DFT results

1. hexagonal Ca5GeP2 (space group P63/mmc): DFT-r2SCAN ρ 2.44 g cm⁻³, E_hull (compound itself excluded from the hull) 221 meV atom⁻¹, cohesive energy Ec 3.52 eV per atom
2. tetragonal NiCoSnS4 (space group P4/nmm): r2SCAN+rVV10 calculated band gap 0.00 eV
3. tetragonal Ba5Mn2Cu2Al2As6Te2 (space group I-4m2): DFT-r2SCAN magnetic moment per atom 0.00 μB per atom
4. orthorhombic La2Cu2O5 (space group Pbam): r2SCAN+U rigidity modulus 59 GPa, Young modulus 154 GPa